Calculations on the (0001) face of Ba<sub>2</sub>RhZn in P6<sub>3</sub>/mmc, No. 194 with r2SCAN+rVV10 yield an E<sub>vac</sub> − E<sub>F</sub> of 2.55 eV.
With r²SCAN, we obtain for the (0001) face of CaHf<sub>2</sub>Be<sub>3</sub> in R-3m, No. 166 an E<sub>vac</sub> − E<sub>F</sub> of 2.80 eV.